Calculated properties

HISS+SOC run on indium gallium aluminum arsenide (InGa3Al2As6) (C2) finished: calculated bandgap energy = 1.86 eV